Calculated properties

Calculations on Hg$_{3}$Hf$_{6}$N$_{4}$ in R$\bar{3}$m with r2SCAN meta-GGA yield a density of 14.39 g/cm³, an E$_{hull}$ (compound itself excluded from the hull) of 52 meV atom⁻¹, an energy of cohesion of 5.72 eV atom⁻¹ and a total density of states (TDOS) at E$_{F}$ of 0.44 per eV per atom.